r²SCAN run on Cs2RuF2Br4 (space group #139) (remark: doubtful) finished: conduction-band effective mass = 6.09 m0
r²SCAN+D3(BJ) run on 2H-WSe2 (space group P63/mmc) (remark: doubtful) finished: conduction-band effective mass = 0.49 m0
PBEsol+D3(BJ) run on Cu2Al2Se2TeS (space group #1) finished: conduction-band effective mass = 0.17 m0
TM run on LaSbO4 (space group #15) finished: conduction-band effective mass = 0.42 m0
r²SCAN+D4 run on MgAg2SiTeS3 (space group #8) finished: conduction-band effective mass = 0.23 m0
HSE06+D3(BJ) run on ordered HfSe1.25S0.75 (space group #6) finished: conduction-band effective mass = 0.38 m0
PBEsol run on Cd4MnS4Se (space group #82) finished: conduction-band effective mass = 0.07 m0
N12 run on CsInF3 (space group #148) (remark: doubtful) finished: conduction-band effective mass = 0.74 m0
PBEsol+D3(BJ) run on Bi4STe2Se3 (space group #8) finished: conduction-band effective mass = 0.14 m0
r²SCAN run on Pb10Mg2Te5Se6S (space group #107) finished: conduction-band effective mass = 0.16 m0
LDA run on Ca2SnSiO6 (space group #12) finished: conduction-band effective mass = 0.40 m0
r²SCAN+rVV10 run on Sr6IrRhC6P4N2 (space group #6) (remark: doubtful: the gap is so narrow that the bands may be inverted) finished: conduction-band effective mass = 1.67 m0
r²SCAN+D3(BJ) run on TeSe2 (space group #12), atomically thin sheet, 2-layer finished: conduction-band effective mass = 0.27 m0
MS0 run on CsRbAuCl (space group #160) finished: conduction-band effective mass = 0.49 m0
r²SCAN run on KClF6 (space group R-3) (remark: doubtful) finished: conduction-band effective mass = 3.07 m0
vdW-DF2 run on Ge2ZrF8 (space group C2/m) (remark: doubtful: it relaxed to a cell whose proportions differ from the given one's by over 8%) finished: conduction-band effective mass = 1.15 m0